Calculated properties

[RPBE on r2SCAN geometries] additional vanadium atom in the amorphous MoN matrix, optimized from starting points in the largest free-volume pockets, avg. over sites (remark: not checked against measurements; a learned potential made the glass): solution energy (against bulk V) = -0.75 eV